Simulation summary

| Formula | Case | Functional | Remark | Result |
|---|---|---|---|---|
| reaction TiCpCl* → Ti(Cp)* + Cl* on Al-terminated γ-TiAl(110) | - | rev-vdW-DF2 | this method puts whole depositions too far uphill | reaction energy (each species adsorbed separately) 0.23 eV |
| bare Ru(0001) | reaction HfI4 → HfI3* + I* at a full inhibitor layer of butanal (bound by butanal → C4H7O* + ½ H2; 3.8 per nm²), 1.57 nm² cell | r2SCAN+rVV10 | not checked against measurements; the inhibitors move aside, over an unknown barrier | reaction energy (from the separated reactants to the adsorbed products) -2.63 eV |
| breakdown of CCHCHCCHCC already adsorbed on molybdenum (110) into CHCCHCC* and CHC* | - | rev-vdW-DF2 | not checked against measurements | reaction energy (each species adsorbed separately) -0.62 eV |
| α-cristobalite SiO2(101) slab terminated by 4.9 single Si–OH groups per nm² of surface | etch step (*O)3HfF + HF(g) + H2O(g) → (*O)2HfF2···*OH + H2O(g) (HF adding across the Hf-O back bond, with H2O as the proton's relay; Hf in place of the reacting Si atom), 1.63 nm² slab model | rev-vdW-DF2//r2SCAN+rVV10 | not checked against measurements | reaction energy (from the separated reactants to the separated products) -0.88 eV; reaction energy (from the separated reactants to the separated products, at the best site found) -1.25 eV; reaction energy (from the separated reactants to the adsorbed products, before desorption) -1.70 eV |
| clean W(110) surface | reaction [C3H7O]* + HfCp(NMe2)3 → NMe2* + [C3H7O]Hf(C5H5)(NMe2)2 (HfCp(NMe2)3 = (cyclopentadienyl)tris(dimethylamido)hafnium) at a full inhibitor layer of isopropanol (bound by iPrOH → C3H7O* + ½ H2; 4.0 per nm²), less one molecule per cell,, slab cell with a surface area of 1.48 nm² | optB88-vdW//r2SCAN+rVV10 | not checked against measurements | reaction energy (from the separated reactants to the adsorbed products) -0.84 eV; reaction energy (from the separated reactants to the separated products) 0.19 eV |
| dissociation of adsorbed CHCHCHCCHCHO into adsorbed CHCHCHCCHCO and H on Ir(111) | - | RPBE//rev-vdW-DF2 | not checked against measurements | reaction energy (each species adsorbed separately) -0.39 eV |
| reaction cyclo[C(CC)CCHCHCH]* → CCHCHCHCCC* on Al/Co-terminated CoAl(110) | - | optB88-vdW//rev-vdW-DF2 | not checked against measurements | reaction energy (each species adsorbed separately) 0.20 eV |
| bare Cu(111) | reaction Hf(NO3)4 → HfN4O12* (with its ring open) at a full inhibitor layer of acetic acid (bound by AcOH → C2H3O2* + ½ H2; 6.7 per nm²), 1.48 nm² cell | r2SCAN+rVV10 | not checked against measurements; the inhibitors move aside, over an unknown barrier | reaction energy (from the separated reactants to the adsorbed products) -1.22 eV |
| otherwise unpassivated Si(001)-(2×1) | reaction SnH2* → Sn* + H2(g) (elimination from an adsorbed fragment; the group's H leaves with one of its own H atoms) bridging neighbouring atoms of two dimers in one row (Si and Si), lateral cell area of 2.36 nm² | RPBE//r2SCAN+rVV10 | not checked against measurements; a state with two lone dangling bonds may have a lower, spin-polarized form | reaction energy (to the separated products) -0.18 eV; reaction energy (to the adsorbed products, before desorption) -0.15 eV; desorption energy of the gaseous product -0.03 eV |
| amorphous HfO2 with 6.7 OH per nm² | reaction [C4H9S]* + HfI4 → I* + [C4H9S]HfI3 at a full inhibitor layer of butanethiol (bound by BuSH + OH* → C4H9S* + H2O; 3.3 per nm²), 1.19 nm² cell | optB88-vdW//r2SCAN+rVV10 | not checked against measurements; in the adsorbed product the ligand only bridges to the surface; one patch of a glass that a learned potential made | reaction energy (from the separated reactants to the adsorbed products) -0.98 eV |
| the reaction CH3N(CH3)CH2CN(CH3)CH3* → CH3N(CH2)CH2CN(CH3)CH3* + H* on Ni(111) | - | RPBE//rev-vdW-DF2 | not checked against measurements | reaction energy (each species adsorbed separately) 0.09 eV |
| C2H2* dissociation to 2 CH* on Rh(111) pre-covered with 4.0 C atoms/nm² | lateral cell area: 1.01 nm² | RPBE//rev-vdW-DF2 | not checked against measurements | reaction energy (each species adsorbed separately) -0.26 eV |